[r2SCAN meta-GGA] LuPaAsTe2 in Cmcm: formation energy = -1.24 eV/atom
[r2SCAN meta-GGA] SrSc4Au4 in P4/nmm: formation energy = -0.76 eV/atom
[r2SCAN meta-GGA] LiIrTe2 in P-3m1: formation energy = -0.60 eV/atom
[r2SCAN meta-GGA] SrAl4 in I4/mmm: formation energy = -0.26 eV/atom
[r2SCAN+rVV10] La2Ni2Cd in Cmmm: formation energy = -0.33 eV/atom
[r2SCAN+U] Na3MoO4Cl in P4/nmm: formation energy = -2.14 eV/atom
[r2SCAN meta-GGA] CaDySi2 in Pmmn: formation energy = -0.75 eV/atom
[r2SCAN meta-GGA] TbNiGe2 in Cmcm: formation energy = -0.77 eV/atom